{"compound": "I41/amd CaCrO4(100) on P63mc CdSe(10-10)", "method": "r2SCAN+rVV10", "work of separation [J/m²]": 0.302, "shortest distance across [Å]": 2.36, "interface dipole [eV]": -0.167}
{"compound": "monoclinic InNbO4(110) with a cubic BaF2(110) overlayer, fit 2", "method": "r2SCAN+rVV10", "work of separation [J/m²]": 0.606, "shortest distance across [Å]": 2.14, "interface dipole [eV]": -2.00}
{"compound": "tetragonal WO3(001) with a cubic Ar(100) overlayer", "method": "r2SCAN+rVV10", "work of separation [J/m²]": 0.137, "shortest distance across [Å]": 3.07, "interface dipole [eV]": -0.146}
{"compound": "P-3m1 SiTe2(10-10) on F-43m GaP(111)B", "method": "r2SCAN+rVV10", "remark": "this method failed a lab check: work of separation", "work of separation [J/m²]": 1.27}
{"compound": "hexagonal GaN(11-20) with a cubic BeSe(110) overlayer", "method": "r2SCAN+rVV10", "work of separation [J/m²]": 0.849, "shortest distance across [Å]": 1.59, "interface dipole [eV]": 1.05}
{"compound": "Fm-3m SrSe(100) on P42/mmc PtS(101)", "method": "r2SCAN+rVV10", "work of separation [J/m²]": 0.740, "shortest distance across [Å]": 2.52, "interface dipole [eV]": -1.88}
{"compound": "trigonal MgI2(0001) with a hexagonal Co(0001) overlayer", "method": "r2SCAN+rVV10", "remark": "this method failed a lab check: work of separation", "work of separation [J/m²]": 0.378}
{"compound": "cubic PdGa(100) with a cubic NbC(100) overlayer", "method": "r2SCAN+rVV10", "work of separation [J/m²]": 1.57, "shortest distance across [Å]": 2.16, "contact potential [eV]": -0.952}